(101)-oriented alpha-cristobalite SiO₂ with a silanol number of 4.9 OH/nm2 (all single silanols), reaction O-SiH(NMe2)2* + MeOH → O-SiH(NMe2)(OMe)* + HNMe2 (co-reactant's ligand exchange; following O-H* + SiH(NMe2)3 → O-SiH(NMe2)2* + HNMe2; the grafted Si is bonded to one O of the surface), simulation box cross-sectional area: 1.63 nm2; HSE06-D3(BJ)//r²SCAN+rVV10 (remark: r2SCAN+rVV10 missed its lab check on barriers); activation energy Ea measured from the adsorbed state 0.97 eV; ETS relative to the separated reactants 0.19 eV; reverse activation energy relative to the adsorbed products 0.99 eV